DFT results

hydroxylated monoclinic HfO2(001), with 7.6 bridging OH per nm², Hf atom (in C8H25HfN4; bonded to 4 N, and to 2 O of the surface) of reacted Hf(NMe2)4 (turned into C8H25HfN4 (with H from the slab, on Hf and O)), coverage 0.95 per nm² | HSE06 ΔSCF on r2SCAN+rVV10 geometries (remark: its lab check passed, but had no case like this; other products may be lower; less sure for a transition metal in a compound) | Hf 4f7/2 binding energy shift relative to the substrate peak: -0.26 eV